Crystal & System & Method & Remark & Quadrupole coupling C_Q of ¹¹⁵In [MHz] \\
\hline
low-density a-InGaZnO4 model with ρ = 5.53 g·cm⁻³ & In atom (bonded to 6 O; to 5 O without the defect; 3.20 Å from the defect) at interstitial H (charge -1; as a hydroxyl; nearest metals Ga at 2.3 Å, Ga at 2.4 Å, Ga at 3.0 Å, Ga at 3.0 Å and Ga at 3.1 Å) & LAK on r2SCAN geometries & such values missed their lab check, which had only other elements; a learned potential made the glass; metals trap two of the electrons, and in HSE06 such forms are almost never as stable as charge +1; includes a lasting rearrangement of the glass & 174 \\